Calculated properties

When TlYS2 in R-3m is calculated with GW (G0W0@PBEsol), the computed smallest direct gap is 3.351 eV.
When O3-CoLiO2 (+1.5% uniaxial strain along [0001]) is calculated with GW (G0W0@PBE), the computed Eg is 1.9 eV.
When AlGa2InO6 in R3 (on the lattice of ScInGa2O6) is calculated with DFT-HSE06, the computed smallest direct gap is 3.869 eV.
We ran MS2 on AlNbO6Pb2 in Pmm2 and found that its mean atomic volume is 12 A^3/atom.
We ran DFT-PBEsol on HfSi4Ti in Amm2 (+2.4% uniaxial strain along [100]) and found that its unit-cell edge length a is 3.685 Å, its unit-cell parameter b is 3.557 Å, its unit-cell parameter c is 13.81 Å, its theoretical density is 6.214 g cm⁻³, its average nearest-neighbour interatomic distance is 2.542 Å and its shortest Si nearest-neighbour distance is 2.423 Å.
We ran DFT-PBE on MgCo7O8 in P3m1 (+1.5% uniaxial strain along [0001]) (remark: not the ground state) and found that its magnetic moment per atom is 1.3 Bohr magnetons per atom.
When mu-Nb6Co7 in R-3m is calculated with DFT (LDA), the computed Eg is 0.0 eV.
We ran DFT-PBEsol on Se2SnZn in Pm and found that its theoretical density is 5.524 g cm⁻³, its average nearest-neighbour interatomic distance is 2.529 Å, its unit-cell edge length a is 4.039 Å, its unit-cell parameter b is 4.122 Å, its unit-cell parameter c is 6.457 Å and its conventional-cell β is 107.0 degrees.
We ran DFT-PBEsol on PdZnAl6 in Pmmm and found that its distance from palladium to the furthest atom in its first coordination sphere is 2.860 Å.
We ran DFT-r2SCAN on orthorhombic La2O5Ti (+2% biaxial strain in the (001) plane) and found that its conduction-band effective mass is 2.33 m_e.
When AgGaO2 in P63/mmc (on the lattice of AgAlO2) is calculated with DFT-PBEsol, the average nearest-neighbour interatomic distance is 1.969 Å and the ⟨d⟩ from the Ga site to its 6 NNs is 1.949 Å.
When Pb2Pt in P31m is calculated with DFT-PBE, the mean atomic volume is 26 A^3/atom.
We ran DFT-r2SCAN on GaO3Sc in C2/m and found that its mean atomic volume is 11 A^3/atom.
We ran GFN1-xTB (tight binding) on B2NP in Cmm2 and found that its harmonic average of the effective mass of holes over crystal directions is 0.494 m_e.
We ran PBE+D3(BJ) on Nb2SSeTe2 in P3m1 and found that its theoretical density is 6.703 g cm⁻³, its average nearest-neighbour interatomic distance is 2.616 Å, its unit-cell edge length a is 3.490 Å, its unit-cell parameter c is 12.96 Å and its ⟨d⟩ from the Nb site to its 6 NNs is 2.662 Å.
When α-Ti in P6_3/mmc is calculated with DFT-r2SCAN, the density of states within about 0.2 eV of the Fermi energy is 0.907 states/eV per atom.